DFT results

With MACE-MPA-0 (machine-learned potential), we obtain for Al3GaAs4 (Cm) an enthalpy of mixing ΔH_mix from the P63mc end members GaAs and AlAs of -1.014 meV atom⁻¹. Calculations on AlGaAs2 (Cm, No. 8) with PBEsol+D3 yield an enthalpy of mixing ΔH_mix from the P63mc end members GaAs and AlAs of 3.017 meV atom⁻¹. With LDA, we obtain for AlGa3As4 (Cm, No. 8) an enthalpy of mixing ΔH_mix from the P63mc end members GaAs and AlAs of 2.091 meV atom⁻¹. Calculations on Al5GaAs6 (P31m, No. 157) with revPBE+D3(BJ) (remark: doubtful: it includes the strain energy of another functional's geometry) yield an enthalpy of mixing ΔH_mix from the P63mc end members GaAs and AlAs of 1.745 meV atom⁻¹.